DFT results

rev-vdW-DF2 gives an ordered monolayer of the carboxylic acid C12H24O3 (R-COOH → RCOO* + ½ H2, R = 11-hydroxyundecyl) on (110) face of bare tungsten (areal density 4.04 nm⁻², 2-molecule supercell) (remark: this kind of calculation missed its lab check) a monolayer thickness (from the uncoated surface's top atom to the molecules', not counting H) of 13.0 Å.
rev-vdW-DF2 gives an ordered monolayer of the carboxylic acid C19H38O2 (R-COOH → RCOO* + H*, R = octadecyl, H* on a surface anion) on HfO₂(001) (monoclinic, clean surface) (areal density 2.53 nm⁻², 2-molecule supercell) (remark: this kind of calculation missed its lab check; includes a rearrangement of the surface) a monolayer thickness (from the uncoated surface's top atom to the molecules', not counting H) of 12.0 Å.
rev-vdW-DF2 predicts that an ordered monolayer of the carboxylic acid C3H6O2 (R-COOH → RCOO* + ½ H2, R = ethyl) on bare Cu(100) (5.26 molecules per nm², 2 per cell) (remark: this kind of calculation missed its lab check) has a monolayer thickness (from the uncoated surface's top atom to the molecules', not counting H) of 4.4 Å.
rev-vdW-DF2 gives an ordered monolayer of the amine C4H11N (R-NH2 → RNH2*, R = butyl) on clean Cu₂O(111) surface (areal density 3.23 nm⁻², 1-molecule supercell) (remark: this kind of calculation missed its lab check; a non-stoichiometric surface may be more stable; includes a rearrangement of the surface) a monolayer thickness (from the uncoated surface's top atom to the molecules', not counting H) of 4.1 Å.
rev-vdW-DF2 gives an ordered monolayer of the alkene C4H8 (Si-H* + R-CH=CH2 → Si-CH2CH2R*, R = ethyl) on Si(111), with one H on each top Si atom (3.91 molecules per nm², 2 per cell) (remark: this kind of calculation missed its lab check) a monolayer thickness (from the uncoated surface's top atom to the molecules', not counting H) of 4.9 Å.
rev-vdW-DF2 predicts that an ordered monolayer of the phosphonic acid C6H7O3P (R-PO(OH)2 → RPO3H* + ½ H2, R = phenyl) on (0001) face of bare ruthenium (areal density 3.17 nm⁻², 1-molecule supercell) (remark: this kind of calculation missed its lab check) has a monolayer thickness (from the uncoated surface's top atom to the molecules', not counting H) of 7.3 Å.
rev-vdW-DF2 predicts that an ordered monolayer of the thiol C18H38S (R-SH → RS* + ½ H2, R = octadecyl) on bare Mo(110) (4.77 molecules per nm², 1 per cell) (remark: this kind of calculation missed its lab check) has a monolayer thickness (from the uncoated surface's top atom to the molecules', not counting H) of 21.2 Å.